Computed values

wurtzite Al0.83Sc0.17N with Gd on 16.7% of the cation sites, stress-free, one quasi-random Al32Sc8Gd8N48 cell
functional: hybrid DFT (HSE06)
static permittivity perpendicular to c (at fixed strain): 10.05
static permittivity along c (at fixed strain): 12.85

amorphous HfSiO4, reaction Si-O + H2 → Si-H + H-O of one molecule with one Si-O bond, at one 1.61 Å bond picked as typical, with the attacked Si bonded to 4 O, and the leaving O to 2 Si at an angle of 136° to the bond, with the molecule beside it, before it reacts
functional: r2SCAN+rVV10
remark: a learned potential made the glass
Bader charge of the attacked Si: 3.23 e
Bader charge of the leaving O: -1.63 e
Bader charge of the molecule's attacking H: 0.03 e
Bader charge of the transferred H: -0.03 e

bare (111)-oriented iridium surface, C atom (bonded to 3 F and C; C-F 1.34 to 1.35 Å, C-C 1.52 Å) of intact adsorbed hexafluoroacetylacetone (enol), θ = 0.98 nm⁻²
functional: RPBE ΔSCF on r2SCAN+rVV10 geometries
remark: not checked against measurements
core-level C 1s binding-energy shift (relative to C bonded to 3 F and C in gaseous Hhfac, 1.34, 1.34, 1.34 and 1.52 Å from its heavy neighbours, after adding the adsorbate-free surface's work function): -2.12 eV

the gas-phase dissociative ionization e⁻ + Ru(acac)2(CO) → Ru(acac)2⁺ + CO + 2 e⁻, acac: acetylacetonato
functional: r2SCAN-D4//ωB97X-D3(BJ)
remark: not checked against measurements; an electronic state is unsure
thermochemical threshold energy at 0 K: 8.17 eV

Ru (0001), bare, isopropoxodimethylaluminium adsorbed on a full inhibitor layer of bis(dimethylamino)dimethylsilane (bound by SiMe2(NMe2)2 → SiC6H17N2* + ½ H2; 1.9 per nm²), in-plane cell area 1.57 nm²
functional: transition-state theory on optB88-vdW//r2SCAN+rVV10
remark: not checked against measurements; with estimated vibrations
Arrhenius activation energy of molecular desorption (250 °C): 1.27 eV
log10 of the rate constant of molecular desorption in s⁻¹ (150 °C): 4.5
log10 of the rate constant of molecular desorption in s⁻¹ (250 °C): 7.4
log10 of the rate constant of molecular desorption in s⁻¹ (350 °C): 9.4

W (110), bare, Mo(CO)6 adsorbed on a full inhibitor layer of trichloro(propyl)silane (bound by Si(nPr)Cl3 → SiC3H7* + 3 Cl*; 1.3 per nm²), less one molecule per cell,, in-plane cell area 1.48 nm²
functional: transition-state theory on optB88-vdW//r2SCAN+rVV10
remark: not checked against measurements; the adsorbed molecule has taken so much charge that it has all but reacted; with estimated vibrations
Arrhenius activation energy of molecular desorption (250 °C): 4.61 eV
log10 of the rate constant of molecular desorption in s⁻¹ (150 °C): -35.4
log10 of the rate constant of molecular desorption in s⁻¹ (250 °C): -24.9
log10 of the rate constant of molecular desorption in s⁻¹ (350 °C): -17.8

melt-quenched amorphous InGaZnO$_{4}$ (quench rate 270 K/ps), O atom (bonded to 2 Ga and 1 Zn at 1.84 to 1.99 Å), undefected host, quenched structure no. 2
functional: r2SCAN with semicore states
remark: such values missed their lab check; a learned potential made the glass
quadrupole coupling C_Q of ¹⁷O: 5.46 MHz

Ti substituting for Ga near the a-Al$_{2}$O$_{3}$/a-InGaZnO$_{4}$ interface, 2.2 Å from interface 1 on the amorphous InGaZnO$_{4}$ side
functional: TASK
remark: one site in one model; shallow levels aren't counted
stable charge across the gap of amorphous InGaZnO4: 1 e

polar Pca2₁ phase of Hf$_{0.5}$Zr$_{0.5}$O$_{2}$ with 6.25 cat.% Ti, (111) film, -1% biaxial strain, Hf$_{15}$Zr$_{15}$Ti$_{2}$O$_{64}$ SQS cell, homogeneous polarization switching via Pbcm with O crossing the cation planes
functional: r2SCAN+rVV10
remark: not checked against measurements
switching barrier: 128.5 meV per formula unit
energy of the reversed state relative to the start, with the dopants left in place: -0.9 meV per formula unit
spontaneous polarization (half the charge switched along c): 66.9 μC/cm²
spontaneous polarization (normal to the film): 39.5 μC/cm²

wurtzite AlN (space group P63mc), O on N's site next to interstitial H, charge +1, spin 1/2, about Cs symmetry, nucleus: Al with 4 N at 1.88 to 1.90 Å, 4.01 Å from the atom with the most spin
functional: DD-PBE0 on HSE06 geometries
remark: this charge is never the stable one; the isotropic part lacks core polarization
isotropic ²⁷Al hyperfine coupling a: 20.9 MHz
axial ²⁷Al hyperfine coupling b (A∥ = a + 2b): 2.17 MHz

Ti in place of one Al atom in the top plane of the Al-terminated Al3Ta(110) surface
functional: BEEF-vdW on rescaled rev-vdW-DF2 geometries
remark: the same calculation in rev-vdW-DF2 missed its lab check on pure metals
substitution energy (Ti taken from solid Ti, Al returned to solid Al): 1.07 eV
segregation energy (from the like site 5.3 Å deep, negative if this site is favored): 0.45 eV

TS3 for Zr–O cleavage by H$_{3}$PO$_{4}$ in the ZrO$_{2}$ cluster model ZrF$_{3}$-OZr(OH)$_{3}$ in aqueous solution, 3 further explicit waters, etchant at 1 mol/L, a path on which the metal first binds the new group; at this point: Zr-O forms
functional: ωB97M-V/SMD//B3LYP-D4
Zr-O Wiberg bond order (bond to the leaving group): 0.51
intrinsic atomic orbital charge on the central Zr: 1.95 e
intrinsic atomic orbital charge on the leaving O: -0.81 e
Zr-O Wiberg bond order (forming bond): 0.04